Calculations on F on O's site in amorphous In-Ga-Zn oxide (In:Ga:Zn = 1:1:4) with HISS (remark: a learned potential made the glass; not checked against measurements; the sites that gave a value needn't be typical) yield a SD over sites of the energy of incorporation from ½F2 into an existing oxygen vacancy (charge 0 before, +1 after, Fermi level at the conduction band edge) of 0.32 eV and a SD over sites of the energy of incorporation from ½F2 into an existing oxygen vacancy (charge +2 before, +1 after, Fermi level at the conduction band edge) of 0.26 eV.
With HSE06 (relaxed in HSE06), we obtain for substitutional N at the O site in a-InGaZnO with In:Ga:Zn = 2:1:2 (remark: a learned potential made the glass; not checked against measurements, and a related check on crystals missed) a SD over sites of the energy of incorporation from ½N2 into an existing oxygen vacancy (charge 0 before, -1 after, Fermi level at the conduction band edge) of 0.48 eV.
Calculations on N_O in a-In2O3 with HSE06 (relaxed in HSE06) (remark: a learned potential made the glass; not checked against measurements, and a related check on crystals missed; the sites that gave a value needn't be typical) yield a SD over sites of the energy of incorporation from ½N2 into an existing oxygen vacancy (charge +2 before, -1 after, Fermi level at the conduction band edge) of 0.73 eV.
Calculations on F on O's site in amorphous In-Zn oxide (In:Zn = 2:1) with HSE06 (remark: a learned potential made the glass; not checked against measurements) yield a SD over sites of the energy of incorporation from ½F2 into an existing oxygen vacancy (charge +2 before, +1 after, Fermi level at the conduction band edge) of 0.59 eV.
Calculations on substitutional F at the O site in a-InGaZnO with In:Ga:Zn = 5:1:6 with HSE06 (remark: a learned potential made the glass; not checked against measurements) yield a SD over sites of the energy of incorporation from ½F2 into an existing oxygen vacancy (charge 0 before, +1 after, Fermi level at the conduction band edge) of 0.49 eV.
With r2SCAN, we obtain for N on O's site in amorphous In-Ga oxide (In:Ga = 2:1) (remark: a learned potential made the glass; not checked against measurements, and a related check on crystals missed; the sites that gave a value needn't be typical) a SD over sites of the energy of incorporation from ½N2 into an existing oxygen vacancy (charge 0 before, -1 after, Fermi level at the conduction band edge) of 0.62 eV and a SD over sites of the energy of incorporation from ½N2 into an existing oxygen vacancy (charge +2 before, -1 after, Fermi level at the conduction band edge) of 0.68 eV.
Calculations on N on O's site in amorphous InGaZnO4 with r2SCAN (remark: a learned potential made the glass; not checked against measurements, and a related check on crystals missed) yield a SD over sites of the energy of incorporation from ½N2 into an existing oxygen vacancy (charge 0 before, -1 after, Fermi level at the conduction band edge) of 0.41 eV and a SD over sites of the energy of incorporation from ½N2 into an existing oxygen vacancy (charge +2 before, -1 after, Fermi level at the conduction band edge) of 0.65 eV.
With HISS, we obtain for substitutional F at the O site in a-InGaZnO with In:Ga:Zn = 2:3:1 (remark: a learned potential made the glass; not checked against measurements) a SD over sites of the energy of incorporation from ½F2 into an existing oxygen vacancy (charge 0 before, +1 after, Fermi level at the conduction band edge) of 0.57 eV and a SD over sites of the energy of incorporation from ½F2 into an existing oxygen vacancy (charge +2 before, +1 after, Fermi level at the conduction band edge) of 0.54 eV.
Calculations on one Cl atom replacing one O atom in amorphous In-Zn oxide (In:Zn atomic ratio 1:3) with DD-PBE0 (remark: a learned potential made the glass; not checked against measurements) yield a SD over sites of the energy of incorporation from ½Cl2 into an existing oxygen vacancy (charge 0 before, +1 after, Fermi level at the conduction band edge) of 0.63 eV and a SD over sites of the energy of incorporation from ½Cl2 into an existing oxygen vacancy (charge +2 before, +1 after, Fermi level at the conduction band edge) of 0.73 eV.
Calculations on one Cl atom replacing one O atom in amorphous In-Zn oxide (In:Zn atomic ratio 5:1) with HSE06 (remark: a learned potential made the glass; not checked against measurements; the sites that gave a value needn't be typical) yield a SD over sites of the energy of incorporation from ½Cl2 into an existing oxygen vacancy (charge +2 before, +1 after, Fermi level at the conduction band edge) of 0.40 eV and a SD over sites of the energy of incorporation from ½Cl2 into an existing oxygen vacancy (charge 0 before, +1 after, Fermi level at the conduction band edge) of 0.80 eV.
Calculations on F on O's site in amorphous In-Zn oxide (In:Zn = 1:2) with DD-PBE0 (remark: a learned potential made the glass; not checked against measurements; the sites that gave a value needn't be typical) yield a SD over sites of the energy of incorporation from ½F2 into an existing oxygen vacancy (charge 0 before, +1 after, Fermi level at the conduction band edge) of 0.42 eV.
Calculations on substitutional N at the O site in a-InGaZnO with In:Ga:Zn = 3:1:2 with DD-PBE0 (remark: a learned potential made the glass; not checked against measurements, and a related check on crystals missed; the sites that gave a value needn't be typical) yield a SD over sites of the energy of incorporation from ½N2 into an existing oxygen vacancy (charge 0 before, -1 after, Fermi level at the conduction band edge) of 0.36 eV and a SD over sites of the energy of incorporation from ½N2 into an existing oxygen vacancy (charge +2 before, -1 after, Fermi level at the conduction band edge) of 0.99 eV.